formula  symmetry  system  functional  remark  result
C₆H₆O₄  P2₁, monoclinic  at 1 GPa  r²SCAN+D3(BJ)-ATM  doubtful  reciprocal of the direction-averaged inverse hole effective mass 3.174 m₀
ordered Pt₃In₀.₅Al₀.₅  P4/mmm, tetragonal  -  r2SCAN meta-GGA  -  softest optical mode frequency at q = 0 (negative if unstable) 70.23 1/cm
C₇H₅NO₅  P-1, triclinic  -1.6% biaxial strain in the (100) plane  r²SCAN+D3(BJ)  doubtful  effective mass of electrons 3.34 m₀
ordered Si₀.₂Ge₀.₈  R-3m, rhombohedral  +1% biaxial strain in the (11-20) plane  HSE06 hybrid DFT  -  lattice parameter c 49.20 Å; ρ_calc 4.676 g cm⁻³; average nearest-neighbour interatomic distance 2.438 Å; minimum distance from Si to its nearest neighbors 2.416 Å; largest Si–ligand distance in the first coordination shell 2.431 Å
Pb4ZnSeTe4  I4/mmm  -  SevenNet-l3i5 (machine-learned potential)  without LO-TO splitting  ω_max(Γ) 228 1/cm
AsC₂Hf₄S  P-6m2, hexagonal  +0.5% uniaxial strain along [0001]  r2SCAN meta-GGA  -  mean transverse strain ε_trans -0.144 %
AlAs₂In₃P₂  P3m1, trigonal  -  PBEsol+D3(BJ)  -  E_f -0.17 eV atom⁻¹
C12H14Cl2P2O8  P-1  -  DD-r²SCANH  -  calculated minimum direct band gap 5.888 eV
C22H24S2  P-1  at 3 GPa  HSE06+D3  -  largest S–ligand distance in the first coordination shell 1.730 Å; volumetric strain -15.29 %
Ir5Mn  Pm  at 4 GPa  DFT (PBEsol)  -  net magnetization 0.24 μB per atom
ordered PtSi₀.₅Sn₀.₅  Fdd2, orthorhombic  -  DFT (PBEsol)  -  E_f -0.61 eV atom⁻¹
Mg₂O₇Ta₂  C2/m, monoclinic  -0.5% uniaxial strain along [100]  r2SCAN meta-GGA  -  lattice parameter a 6.520 Å; unit-cell parameter b 8.778 Å; lattice parameter c 5.300 Å; ρ_calc 5.833 g cm⁻³; average nearest-neighbour interatomic distance 1.895 Å; minimum distance from Mg to its nearest neighbors 2.007 Å